Formula	Space group	Case	Functional	Remark	Result	experiment
orthorhombic Ba3GeO (010) deposited on cubic gallium phosphide (100)	-	-	r²SCAN+rVV10 with HSE06 band edges	-	hole barrier from Ba3GeO into GaP 0.384 eV; electron barrier from GaP into Ba3GeO -1.25 eV	-
cubic silicon (100) deposited on hexagonal zinc oxide (10-10), coincidence cell 4	-	-	r²SCAN+rVV10 with HSE06 band edges	-	hole barrier from Si into ZnO 2.42 eV; electron barrier from ZnO into Si 1.01 eV	the interface of ZnO with Si: valence band offset = 3.37 eV (Si's edge is the higher, film, B-doped hydrogenated microcrystalline Si on Al-doped ZnO, corrected for band bending, hard X-ray photoelectron spectroscopy)
In0.25Ga0.75As0.0625Sb0.9375–In0.25Al0.75As0.375Sb0.625 heterointerface, pseudomorphic on GaSb(001)	-	-	HSE06 with spin–orbit coupling	-	electron barrier from In0.25Ga0.75As0.0625Sb0.9375 into In0.25Al0.75As0.375Sb0.625 0.503 eV; hole barrier from In0.25Ga0.75As0.0625Sb0.9375 into In0.25Al0.75As0.375Sb0.625 0.550 eV; theoretical bandgap of In0.25Ga0.75As0.0625Sb0.9375 0.345 eV; theoretical bandgap of In0.25Al0.75As0.375Sb0.625 1.40 eV	-
NbW9	P4/mmm, no. 123	-	r²SCAN	-	net magnetization 0.00 μB/atom	-
orthorhombic AlGaN2 (010) [wurtzite (10-10)] with a cubic rhodium (100) overlayer	-	-	r²SCAN+rVV10	this method failed a lab check: work of separation	work of separation W_sep 3.01 J/m^2	-
LaPtAlO	P4/nmm, no. 129	partner: MgO(001)	r²SCAN	-	r2SCAN-calculated adhesion work W_adh at the interface with MgO(001) 1.24 J/m^2; r2SCAN wetting ratio Wa/Wc on MgO(001) substrates 0.62	-
orthorhombic gadolinium scandate (001) deposited on cubic strontium titanate (110), coincidence cell 2	-	-	r²SCAN+rVV10 with HSE06 band edges	4f levels left out	hole barrier from GdScO3 into SrTiO3 0.203 eV; electron barrier from SrTiO3 into GdScO3 3.15 eV	-
P-3m1 MgBr2(0001) on R-3m Tl2O(0001)	-	-	r²SCAN+rVV10 with HSE06 band edges	-	hole barrier from MgBr2 into Tl2O -2.95 eV; electron barrier from Tl2O into MgBr2 1.54 eV	-
Fm-3m CeO2(110) on R-3c LaAlO3(10-14)	-	-	r²SCAN+rVV10 with HSE06 band edges	-	hole barrier from CeO2 into LaAlO3 -0.0783 eV; electron barrier from LaAlO3 into CeO2 -1.84 eV	-
tetragonal magnesium silicon arsenide (100) with an orthorhombic AlInN2 (100) [wurtzite (11-20)] overlayer	-	-	r²SCAN+rVV10	-	work of separation W_sep 1.97 J/m^2; shortest distance across the interface 1.71 Å; interface dipole -0.116 eV	-
Im-3m Mo(111) on F-43m ZnS(111)A, fit 2	-	-	r²SCAN+rVV10 with HSE06 band edges	this method failed a lab check: a barrier's change between two metals on one substrate	Ec − EF at the interface 0.916 eV; EF − Ev at the interface 2.49 eV	-
Mo2Ni3P	P63/mmc	-	r²SCAN	-	G 139 GPa; tensile modulus 357 GPa	-
cubic magnesium silicide (110) deposited on monoclinic strontium dialuminate (001)	-	-	r²SCAN+rVV10 with HSE06 band edges	-	hole barrier from Mg2Si into SrAl4O7 3.98 eV; electron barrier from SrAl4O7 into Mg2Si -1.08 eV	-
orthorhombic AlGaN2 (010) [wurtzite (10-10)] with a cubic dititanium carbide (111) overlayer	-	-	r²SCAN+rVV10	this method failed a lab check: work of separation	work of separation W_sep 4.12 J/m^2	-
orthorhombic strontium pyrotantalate (010) deposited on cubic barium stannate (110)	-	-	r²SCAN+rVV10 with HSE06 band edges	-	hole barrier from Sr2Ta2O7 into BaSnO3 -0.129 eV; electron barrier from BaSnO3 into Sr2Ta2O7 1.64 eV	-
Fe5Co4Al	P4/mmm	compare: mixture	RPBE against the same mixture relaxed again	-	RPBE formation energy with respect to the mixture of competing phases 57 meV atom⁻¹	-